First-principles data

perovskite BaTiO3 with 1 Si for Ti in 8 formula units, stress-free, space group Cm, pseudocubic axes a ≤ b ≤ c, single domain at 0 K and fixed strain by r2SCAN+rVV10 with PBEsol's Born charges and ε∞ (remark: this method missed its lab check; functionals give different space groups; the cell is polar, so this may be a frozen ferroelectric's response) → lowest principal static k-value 20.3, intermediate principal value of the static permittivity tensor 121, highest principal value of the static permittivity tensor 150
(Zn, Sb) co-doped anatase TiO₂ (1 Zn_Ti + 2 Sb_Ti in 8 f.u.), lowest arrangement found, stress-free, space group P2, the ideal anatase cell's axes a ≤ b, single domain at 0 K and fixed strain by PBEsol (remark: the same calculation in r2SCAN+rVV10 missed its lab check) → lowest principal static k-value 19.6, intermediate principal value of the static permittivity tensor 28.8, highest principal value of the static permittivity tensor 37.0
perovskite (BaTiO₃)_8 containing 7 substitutional Ca at Ba positions, one quasi-random cell, stress-free, space group Pm, pseudocubic axes a ≤ b ≤ c, single domain at 0 K and fixed strain by PBEsol (remark: the same calculation in r2SCAN+rVV10 missed its lab check; the cell is polar, so this may be a frozen ferroelectric's response) → lowest principal static k-value 38.0, intermediate principal value of the static permittivity tensor 78.8, highest principal value of the static permittivity tensor 194
anatase TiO₂ supercell of 8 formula units with 2 Ti replaced by Al and 1 O vacancy, lowest arrangement found, (101) film at +2% biaxial strain, space group P-1, the ideal anatase cell's axes, single domain at 0 K and fixed strain by PBEsol (remark: the same calculation in r2SCAN+rVV10 missed its lab check; for one orientation of the dopants) → lowest principal static k-value 14.6, intermediate principal value of the static permittivity tensor 19.3, highest principal value of the static permittivity tensor 24.6